* CuS₄O₁₃ (P2₁/c): r2SCAN+U+rVV10 energy of exfoliation 11.2 meV/Å^2
* Co₁₆MoO₃₇Te₇ (P1): r2SCAN+U+rVV10 energy of exfoliation 18.2 meV/Å^2
* Nb₃Te₂Br₄ (C2/m): r2SCAN+D4 energy of exfoliation 12.6 meV/Å^2
* Ti₄S₉ (titanium sulfide) (R3̄m): r2SCAN+rVV10 energy of exfoliation 24.4 meV/Å^2, exfoliation energy E_exf (dispersion term omitted) 7.2 meV/Å^2
* Ti₅S₆ (titanium sulfide) (P3̄m1): r2SCAN+rVV10 energy of exfoliation 27.3 meV/Å^2, exfoliation energy E_exf (dispersion term omitted) 6.6 meV/Å^2
* Ni₂Co₂Se₅ (nickel cobalt selenide) (P6₃/mmc): r2SCAN+rVV10 energy of exfoliation 40.0 meV/Å^2, exfoliation energy E_exf (dispersion term omitted) 16.1 meV/Å^2
* Ra₂N (radium nitride) (P3̄m1): r2SCAN+D4 energy of exfoliation 40.0 meV/Å^2, exfoliation energy E_exf (dispersion term omitted) 35.0 meV/Å^2
* PbSnSe₂ (lead tin selenide) (Cm): vdW-DF3-opt2 energy of exfoliation 31.4 meV/Å^2
* TaNi5PoSe (Cmmm): r2SCAN+rVV10 energy of exfoliation 34.6 meV/Å^2, exfoliation energy E_exf (dispersion term omitted) 12.2 meV/Å^2
* Bi₃SbS₆ (Cm): r2SCAN+rVV10 energy of exfoliation 20.3 meV/Å^2, exfoliation energy E_exf (dispersion term omitted) 6 meV/Å^2
* Pt-Bi compound Pt₃Bi₄ (R3̄m): r2SCAN+D4 energy of exfoliation 49.8 meV/Å^2, exfoliation energy E_exf (dispersion term omitted) 19.1 meV/Å^2
* V2S5 (P-3m1): r2SCAN+rVV10 energy of exfoliation 17.2 meV/Å^2